Calculated properties

fluorinated MgO(111), with 13.1 bridging F per nm², recoil ejection of MgF3 from the surface, kick along the outward normal to the group MgF3 as a whole with ligands that it shared with its neighbours, which has 3 Mg-O and 6 F-Mg bonds to the surface and whose Mg lies 0.96 Å below the highest atom, 0.91 nm² cell at 0 K, one trajectory after a recoil of 19.11 eV by r2SCAN molecular dynamics -> kinetic energy of the MgF₃ centre-of-mass motion normal to the surface after 8.02 fs 16.73 eV, kinetic energy of the MgF₃ centre-of-mass motion normal to the surface after 16.02 fs 13.25 eV, kinetic energy of the MgF₃ centre-of-mass motion normal to the surface after 25.92 fs 10.31 eV, kinetic energy of the MgF₃ centre-of-mass motion normal to the surface after 36.05 fs 8.60 eV, kinetic energy of the MgF₃ centre-of-mass motion normal to the surface after 47.77 fs 7.25 eV, kinetic energy of the MgF₃ centre-of-mass motion normal to the surface after 61.13 fs 6.02 eV